With r2SCAN, we obtain for W₃Ta₂Zr in P4/mmm (in the unit cell of ZrTa₂Nb₃) a c-axis resistivity scaling figure of merit (ρ0λ) of 16.33 10⁻¹⁶ Ω m². With r2SCAN, we obtain for CuPdHf₄ in P4/mmm a c-axis resistivity scaling figure of merit (ρ0λ) of 37.95 10⁻¹⁶ Ω m². With r2SCAN, we obtain for MgSi₅ in P-6m2 a c-axis resistivity scaling figure of merit (ρ0λ) of 6.648 10⁻¹⁶ Ω m². Calculations on NbB₂ in I4₁/amd with PBEsol yield a c-axis resistivity scaling figure of merit (ρ0λ) of 6.545 10⁻¹⁶ Ω m².